First-principles data

N on Zn's site in Zn2GaPN4 (I-4) (site 2a at 0 0 0) was studied in DD-RSH-CAM (remark: further charges may be stable), where its (0/-) acceptor level above the valence band equals 3.03 eV, its (0/-) acceptor level below the conduction band equals 1.43 eV, its (-/2-) double acceptor level above the valence band equals 3.30 eV and its (-/2-) double acceptor level below the conduction band equals 1.17 eV.
Within r²SCAN, Br migration by the interstitial mechanism in SiC (3C, charge -1) (remark: The final single points moved r2SCAN's barrier by -0.14 eV, so it depends on the k-points, or on which electronic state a run finds; this method missed its lab check) is found to have a ΔEm for three-dimensional migration of 1.16 eV.
A random alloy of W0.5Cr0.5B (I41/amd) was studied in r²SCAN, where its enthalpy of formation equals -0.38 eV atom⁻¹.
The (1 0 1) face of Rb2HgO2 (I4/mmm) (Rb termination above O) was studied in r²SCAN, where its specific surface energy equals 0.33 J m-2.